First-principles data

At the r²SCAN level, an YCo3P2(001) slab (Pmmn) (Y termination above 2 Co) shows a μ_loc (topmost Co atoms) of 1.26 Bohr magnetons.
According to r²SCAN, a Ca2Cu3O5(100) slab (Cmmm) (Ca2Cu3O5 termination above Ca2Cu3O5) has a μ_loc (topmost Cu atoms) of 0.45 Bohr magnetons.
According to r²SCAN, the (011) surface of CuAuF4 (P-1) (ending in half a plane of Cu over F) has a μ_loc (topmost Cu atoms) of 0.73 Bohr magnetons and a μ_loc (topmost Au atoms) of 0.01 Bohr magnetons.
According to r²SCAN, a Co2Ni3Cu(101) slab (P4/mmm) (CoNi termination above NiCu) has a μ_loc (topmost Co atoms) of 2.09 Bohr magnetons and a μ_loc (topmost Ni atoms) of 0.78 Bohr magnetons.
According to r2SCAN+rVV10, a C2H12F6N2O6P2U2(011) slab (P-1) (HF termination above H and O) has a μ_loc (topmost U atoms) of 1.59 Bohr magnetons.
At the r²SCAN level, a SrV4O8(001) slab (C2/m) (half a layer of Sr termination above 4 O) shows a μ_loc (topmost V atoms) of 1.09 Bohr magnetons.
According to r²SCAN, a Ba2CuF6(311) slab (Cmce) (F termination above 2 F) has a μ_loc (topmost Cu atoms) of 0.76 Bohr magnetons.
According to r2SCAN+rVV10, a GdCBr(001) slab (C2/m) (Br termination above Gd) has a μ_loc (topmost Gd atoms) of 6.90 Bohr magnetons.
At the r²SCAN level, the (001) surface of CePdGa6 (P4/mmm) (ending in half a plane of Ce over Ga) shows a μ_loc (topmost Ce atoms) of 0.98 Bohr magnetons.
At the r2SCAN+rVV10 level, the (40-1) surface of Cr2TiTe6 (C2/m) (ending in Te over Te, Cr, Te and Ti) shows a μ_loc (topmost Cr atoms) of 2.88 Bohr magnetons.
According to r²SCAN, a hexagonal perovskite Ba3NiIr2O9(10-10) slab (half a layer of Ba2Ni2 termination above O) has a μ_loc (topmost Ni atoms) of 1.06 Bohr magnetons.
According to r²SCAN, a GaCrTaO6(100) slab (P42nm) (3 O termination above GaCrTa) has a μ_loc (topmost Cr atoms) of 0.82 Bohr magnetons.